First-principles data

InGaZnO4 in a low-density amorphous state at 5.24 g/cm³, O atom (bonded to 2 In and 1 Ga at 1.83 to 2.13 Å) (the higher in coupling of 2 such), defect-free, quenched sample 1 by r²SCAN (remark: such values missed their lab check; a learned potential made the glass) -> C_Q(¹⁷O) 4.71 MHz, quadrupole asymmetry parameter η 0.34